GGA-PBE predicts that W2MoSi6 (space group C222) (+0.8% equibiaxial strain in (100)) has a ΔE vs. the undeformed cell of 2.600 meV/atom and an average in-plane stress (tensile positive) of 3.847 GPa.
MACE-MPA-0 (machine-learned potential) predicts that PtNiCu2 (space group R3m) has an isotropic shear modulus μ (Hill approximation) of 69.67 GPa, a polycrystalline Young's modulus (Hill) of 184.8 GPa, a second-order elastic constant C11 of 308.2 GPa, a second-order elastic constant C12 of 136.8 GPa, a second-order elastic constant C13 of 107.6 GPa and a second-order elastic constant C33 of 278.0 GPa.